Simulation summary

LDA on r2SCAN+rVV10 geometries predicts that an isolated slab of 12 cation layers cleaved from bulk α-Al$_2$O$_3$ (corundum, R-3c) along the (10-10) plane (Miller indices referred to a 4.8 × 4.8 × 13.0 Å cell, 2 H$_2$O adsorbed per 62 Å² surface cell on each side) (remark: not checked against measurements) has a 0 K formation energy E$_f$ relative to bulk corundum (R-3c) and H$_2$O(g) of 201.4 meV per cation.